Calculated properties

Hf0.5Zr0.5O2/SiO2 gate stack on Si(001), model's 13 Si atoms bonded to four O in the amorphous SiO2 on the channel's lower face in a stack / PBEsol on HSE06 geometries (remark: atoms' shifts narrowly missed their lab check; one small model of the interface; the frozen core made Si's shifts 12% too large in test molecules; includes this model's interface dipole) / mean initial-state Si 2p binding-energy shift (relative to the mean line inside the Si): 1.55 eV / lowest initial-state Si 2p binding-energy shift (relative to the mean line inside the Si): 0.78 eV / highest initial-state Si 2p binding-energy shift (relative to the mean line inside the Si): 2.34 eV
SiO2/Si0.75Ge0.25(001) stack with the Si0.75Ge0.25 coherently strained to silicon, model's 3 Si atoms bonded to three Si and one O in the Si0.75Ge0.25 in a stack / PBEsol on HSE06 geometries (remark: atoms' shifts narrowly missed their lab check; one small model of the interface; the alloy is an ordered stand-in; the frozen core made Si's shifts 12% too large in test molecules) / mean initial-state Si 2p binding-energy shift (relative to the mean line inside the Si0.75Ge0.25): 0.30 eV / lowest initial-state Si 2p binding-energy shift (relative to the mean line inside the Si0.75Ge0.25): 0.01 eV / highest initial-state Si 2p binding-energy shift (relative to the mean line inside the Si0.75Ge0.25): 0.57 eV
atomistic model 4 of SiO2 on the (001) surface of silicon, model's 12 Si atoms bonded to three O and one Si in the Si in a stack / PBEsol on HSE06 geometries (remark: atoms' shifts narrowly missed their lab check; one small model of the interface; the frozen core made Si's shifts 12% too large in test molecules) / mean initial-state Si 2p binding-energy shift (relative to the mean line inside the Si): 1.15 eV / lowest initial-state Si 2p binding-energy shift (relative to the mean line inside the Si): 0.99 eV / highest initial-state Si 2p binding-energy shift (relative to the mean line inside the Si): 1.30 eV
HfO2/SiO2 on Si(001) (model 2), model's 13 Si atoms bonded to four O in the amorphous SiO2 on the channel's upper face in a stack / PBEsol on HSE06 geometries (remark: atoms' shifts narrowly missed their lab check; one small model of the interface; the frozen core made Si's shifts 12% too large in test molecules; includes this model's interface dipole) / mean initial-state Si 2p binding-energy shift (relative to the mean line inside the Si): 1.65 eV / lowest initial-state Si 2p binding-energy shift (relative to the mean line inside the Si): 1.26 eV / highest initial-state Si 2p binding-energy shift (relative to the mean line inside the Si): 2.09 eV